{"formula": "lithium peroxide", "sg": "P2_1/c", "case": "element: Li", "xc": "r2SCAN", "Eb of the most loosely bound Li atom [eV]": 3.81, "voltage to remove the most loosely bound lithium atom [V]": 3.81, "negative of the relaxation volume of the lowest-energy Li vacancy [Å³]": -4.8, "net magnetic moment of the cell with one Li atom removed relative to the pristine cell [Bohr magnetons]": 1}
{"formula": "BeScAlS4", "sg": "Pnma", "xc": "r2SCANh", "total magnetic moment per atom [μ_B/atom]": 0.0}
{"formula": "Li13Ni2N4", "sg": "P3m1", "xc": "r2SCAN", "maximum local magnetic moment [Bohr magnetons]": 0.67, "saturation magnetization [T]": 0.00, "Fermi-level spin polarization magnitude [%]": 0.0, "energy change from FM to the most stable non-FM ordering [meV per magnetic atom]": -28}
{"formula": "sodium hydrosulfide", "sg": "Imm2", "xc": "r2SCAN", "total magnetic moment per atom [μ_B/atom]": 0.0}
{"formula": "manganese(II) oxide", "sg": "I4cm", "xc": "r2SCAN+U", "theoretical direct band gap [eV]": 1.23}
{"formula": "VTcF6", "sg": "R-3", "case": "transition: Curie", "xc": "r2SCAN+U fit to orders, Monte Carlo", "Curie point from a fit to magnetic orderings [K]": 271}
{"formula": "Cs4BaEuTe4", "sg": "I222", "xc": "PBE", "mass density [g/cm³]": 3.89, "energy above the lowest-energy combination of other phases [meV per atom]": 83, "cohesive energy [eV/atom]": 2.88}
{"formula": "RbK2YV2O8", "sg": "P-3m1", "xc": "r2SCAN", "total magnetic moment per atom [μ_B/atom]": 0.0}
{"formula": "ScMo2N4", "sg": "Pnnm", "xc": "r2SCAN", "shear modulus μ [GPa]": 143, "E [GPa]": 356}
{"formula": "SiHS", "sg": "R-3", "xc": "r2SCAN", "volume [A^3/atom]": 25}
{"formula": "K3Mn2Si2O8", "sg": "C2", "xc": "PBE", "total magnetic moment per atom [μ_B/atom]": 0.0}
{"formula": "ScRu2Si2", "sg": "Pbcm", "case": "no spin", "xc": "r2SCAN", "theoretical E_gap [eV]": 0.0}
{"formula": "K5Ag2Se2Cl3", "sg": "I4/mmm", "xc": "HSE06", "theoretical E_gap [eV]": 1.8}
{"formula": "NiZnGe", "sg": "F-43m", "case": "compare: mixture", "xc": "PBE", "volume per atom (PBE) [A^3/atom]": 15.17, "energy of formation calculated with the PBE functional [eV/atom]": -0.172}
{"formula": "ZrMnCoIr", "sg": "F-43m", "case": "double counting: fixed, kelvin: 600", "xc": "PBEsol+DMFT at 600 K with a fixed double counting", "magnetic-ion contribution to the states at the poorer edge of the DMFT gap (0 if there is no gap or a wide band sets it) [%]": 0.0}
{"formula": "Ca2RuO3Cl", "sg": "Pmc2_1", "xc": "r2SCAN+rVV10", "formation energy from the elements [eV/atom]": -2.2}
{"formula": "Li6BiH2I", "sg": "P6_3/mmc", "xc": "r2SCAN+rVV10", "total magnetic moment per atom [μ_B/atom]": 0.0}
{"formula": "Ba4Mg3(CO3)6(C2O4)", "sg": "P-1", "xc": "PBE0", "theoretical direct band gap [eV]": 5.69, "mass density [g/cm³]": 3.80, "energy above the lowest-energy combination of other phases [meV per atom]": 34}
{"formula": "molybdenum trioxide", "sg": "P2_1/m", "xc": "r2SCAN+rVV10", "mass density [g/cm³]": 4.40, "energy above the lowest-energy combination of other phases [meV per atom]": 66, "cohesive energy [eV/atom]": 5.67, "N(EF) [per eV per atom]": 0.11, "expt.": "MoO3 (molybdite, Pnma): density 4.71 g/cm³ (299 K, X-ray density); MoO3 (orthorhombic, Pnma): cohesive energy 2136 kJ/mol (atomization energy at 0 K)"}
{"formula": "PtCOCl2", "sg": "P-4", "case": "species: CO", "xc": "r2SCAN+D4", "ΔE for CO release [eV per molecule]": 1.46, "first-step weight loss due to CO release [%]": 9.5}
{"formula": "KPrPdO3", "sg": "C2/m", "case": "U: 5, valence: 3", "xc": "r2SCAN+U, with Pr³⁺ and U = 5 eV", "electronic band gap from Hubbard-corrected r2SCAN with 4f states included [eV]": 0.81}
{"formula": "4H-barium manganite", "xc": "HSE06", "Eg (HSE06) [eV]": 3.42}
{"formula": "manganese tungstate", "sg": "I4_1md", "xc": "PBE+U", "total magnetic moment per atom [μ_B/atom]": 0.0}
{"formula": "MnOF2", "sg": "Cc", "xc": "r2SCAN", "mass density [g/cm³]": 4.33, "energy above the lowest-energy combination of other phases [meV per atom]": 69, "cohesive energy [eV/atom]": 4.29}
{"formula": "Cu2Sc3F15", "sg": "P2/m", "xc": "r2SCAN", "total magnetic moment per atom [μ_B/atom]": 0.0}
{"formula": "Ba3VTe4Br", "sg": "I4/mcm", "xc": "PBE", "volume [A^3/atom]": 37}
{"formula": "magnesium indium sulfide", "sg": "Imma", "xc": "HSE06", "theoretical direct band gap [eV]": 2.04}
{"formula": "NaCrO2", "sg": "I-4", "case": "start: HSE06", "xc": "derived from spin-polarised G0W0 from HSE06", "G0W0 correction to the HSE06 band gap [eV]": 0.55}
{"formula": "chromium trioxide", "sg": "P-1", "xc": "r2SCAN+rVV10", "formation energy from the elements [eV/atom]": -1.6, "expt.": "CrO3 (Ama2): formation enthalpy -578 kJ/mol (298 K)"}
{"formula": "NH4Cu2F5", "sg": "Cc", "xc": "HSE06", "volume [A^3/atom]": 10}
{"formula": "cadmium disulfate", "sg": "P2_1/c", "xc": "r2SCAN", "total magnetic moment per atom [μ_B/atom]": 0.0}
{"formula": "Ti5Mn2N2", "sg": "I4/mmm", "xc": "r2SCAN", "remark": "the magnetic order is undecided", "total magnetic moment per atom [μ_B/atom]": 0.0}